Simulation summary

According to r2SCAN+U shifted to the HSE06 gap, FrUP$_2$O$_8$ (P-3m1) has a static refractive index n(0) of 1.67, a clamped-ion dielectric permittivity ε(∞) of 2.78, a n(589 nm) of 1.70, a long-wavelength birefringence of 0.016, a birefringence Δn at 589 nm of 0.015 and an Abbe's number of 26.
At the r2SCAN shifted to the HSE06 gap level, Ti$_4$AlSe$_4$S$_4$ (F-43m) shows a static refractive index n(0) of 3.23, a clamped-ion dielectric permittivity ε(∞) of 10.4, a n(589 nm) of 3.01, a direct absorption edge (α = 1 μm⁻¹) of 1.32 eV, a theoretical absorption onset relative to the band gap of 0.24 eV and a direct absorption edge (α = 10 μm⁻¹) of 1.41 eV.
At the r2SCAN shifted to the HSE06 gap level, La2TiNbN5 (Cmc21) shows a static refractive index n(0) of 3.01, a clamped-ion dielectric permittivity ε(∞) of 9.07, a n(589 nm) of 3.37, a long-wavelength birefringence of 0.256, a birefringence Δn at 589 nm of 0.427 and a direct absorption edge (α = 1 μm⁻¹) of 1.51 eV.
At the r2SCAN+rVV10 shifted to the HSE06 gap level, YNa$_2$SbSe$_4$ (P2/m) shows a static refractive index n(0) of 2.86, a clamped-ion dielectric permittivity ε(∞) of 8.18, a n(589 nm) of 3.35, a long-wavelength birefringence of 0.284, a birefringence Δn at 589 nm of 0.545 and a direct absorption edge (α = 1 μm⁻¹) of 2.08 eV.